{"formula": "baddeleyite (zirconium dioxide)", "case": "Te(O) defect, charge +1, spin 1/2, on the O site with 3 Zr at a mean 2.09 Å, about C1 symmetry, nucleus: Te with 2 O at 2.40 to 2.64 Å and 4 Zr at 2.60 to 2.96 Å, part of the defect and with the most spin", "xc": "DD-PBE0 on HSE06 geometries", "remark": "this charge is never the stable one", "net spin within the atom's Voronoi cell [electrons]": 0.445}
{"formula": "reaction HfCp2Cl2* + H* → HfCpCl2* + CpH* on Hf/N-terminated HfN(100)", "xc": "RPBE//rev-vdW-DF2", "remark": "this method puts whole depositions too far uphill", "energy change of the surface reaction, each species adsorbed on its own [eV]": 0.09}
{"formula": "the reaction CH3CCH* + O* → CH2CCH* + OH* on Ir(100)", "xc": "harmonic transition-state theory on r2SCAN+rVV10//rev-vdW-DF2", "remark": "the same calculation in rev-vdW-DF2 missed its lab check on barriers", "log10 of the forward rate constant in site⁻¹ s⁻¹ at 200 °C and unit coverages": 2.0, "log10 of the forward rate constant in site⁻¹ s⁻¹ at 300 °C and unit coverages": 3.8, "log10 of the forward rate constant in site⁻¹ s⁻¹ at 400 °C and unit coverages": 5.2, "log10 of the reverse rate constant in s⁻¹ at 300 °C, per site at unit coverages": 2.0}
{"formula": "β-ZrF4(100) with one additional formula unit of ZrF4", "case": "reaction Zr(tfac)3* + F* → ZrF(tfac)3(g) (tfac = trifluoroacetylacetonate) at the added Zr atom (originally bonded to 6 F), 1.54 nm² supercell", "xc": "rev-vdW-DF2//r2SCAN+rVV10", "remark": "not checked against measurements; crowded by its periodic images", "desorption energy of the volatile etch product [eV]": 2.15}
{"formula": "intermediate in the aqueous cleavage of the Si-C bond of Si(OH)3-CF3 (a cluster model of a low-k film, as made or after a plasma) by acid hydrolysis with H3O⁺", "case": "3 further explicit waters, etchant at 1 mol/L, associative path; at this point: adduct", "xc": "B3LYP-D4/C-PCM", "length of the Si–C bond to the leaving group [angstrom]": 2.009}
{"formula": "interstitial H near the h-BN/monolayer WSe2 interface", "case": "3.3 Å into the h-BN from interface 2, bonded to 1 N at charge +1, bonded to 2 B at charge -1", "xc": "HSE06+D3(BJ)", "remark": "one site in one model; one charge is only metastable; includes a wider rearrangement of the stack; not converged with the cell's size; this method missed its lab check", "thermodynamic charge transition level ε(+1/0) relative to the valence band maximum of monolayer WSe2 [eV]": 2.18, "adiabatic (+1/0) trap level below the monolayer WSe2 conduction band [eV]": -0.44, "transition level above valence band of h-BN (+1/0) [eV]": 3.69, "transition level below conduction band of h-BN (+1/0) [eV]": 1.83}
{"formula": "Ta2N", "sg": "P-3m1", "case": "free-standing 3.92 nm thick (0001) film, 24 atomic layers, both faces Ta-terminated and cut 1.26 Å above the next N layer, 300 K, current along [11-20], by projection on atomic spheres", "xc": "DFT-r2SCAN", "fraction of the ballistic conductance carried by surface states (more than 75% of their weight within 5 Å of the surface) [%]": 0.0}
{"formula": "amorphous In-Ga oxide (In:Ga = 2:1)", "case": "12 non-hydroxyl O atoms (those within 4 Å of the defect) at interstitial H (charge +1; as a hydroxyl; nearest metals Ga at 2.5 Å, In at 2.7 Å, In at 2.8 Å, Ga at 3.1 Å and In at 3.1 Å)", "xc": "DFT-r2SCAN", "remark": "not checked against measurements; a learned potential made the glass; includes a lasting rearrangement of the glass; without the cell's charged background, about 0.2 eV higher per unit of positive charge", "mean O 1s ΔBE (initial state, same atoms, defective minus defect-free) [eV]": 0.02}
{"formula": "hydroxylated α-Al2O3(0001) surface bearing 15.3 bridging OH per nm²", "case": "reaction O-H* + O-Al(OiPr)2* → (O)2Al(OiPr)* + iPrOH (later ligand exchange; following O-H* + Al(OiPr)3 → O-Al(OiPr)2* + iPrOH; the grafted Al is bonded to one O and two OH of the surface), cell area 1.37 nm²", "xc": "r2SCAN+rVV10", "top of the slab's occupied states referenced to vacuum after the step once any gaseous product has left [eV]": -5.84, "vacuum-aligned lowest empty level of the slab after reaction and purge of any gaseous product [eV]": -0.85, "change in slab dipole per cell along the outward normal from before to after the step, once any volatile product has left [e Å]": 0.01}
{"formula": "amorphous Ga-Zn oxide (Ga:Zn = 1:5)", "case": "O atom (bonded to 4 Zn; 2.99 Å from the defect) at interstitial H (charge +1; as a hydroxyl; nearest metals Zn at 2.5 Å, Zn at 2.5 Å, Zn at 2.6 Å, Zn at 2.8 Å and Zn at 2.9 Å)", "xc": "DFT-r2SCAN", "remark": "not checked against measurements; a learned potential made the glass; includes a lasting rearrangement of the glass; without the cell's charged background, about 0.2 eV higher per unit of positive charge; with the core hole its sign may differ", "initial-state contribution to the O 1s binding energy shift from the average over O atoms in the defect-free film [eV]": -0.33, "initial-state O 1s core-level binding energy shift relative to the same atom in the defect-free structure [eV]": -0.04}
{"formula": "Zn4SeS3", "sg": "P-43m, cubic", "case": "B at the Zn position, atomically ordered alloy", "xc": "DD-RSH-CAM", "remark": "this method missed its lab check", "maximum stable charge state [e]": 1, "lowest stable charge state [e]": -1}
{"formula": "vanadium mononitride", "sg": "P-6m2, No. 187", "case": "vacancy-assisted Ag migration, substitutional on the N site, paired with a N vacancy, chemical potentials limited by the elemental phases or spontaneous vacancy formation, competing compounds neglected", "xc": "PBEsol on r2SCAN geometries", "remark": "the same calculation in r2SCAN missed its lab check; an upper bound; diffusion in real samples may be far faster", "activation energy of diffusion with equilibrium vacancies, V-rich [eV]": 3.52, "activation energy of diffusion with equilibrium vacancies, N-rich [eV]": 6.28}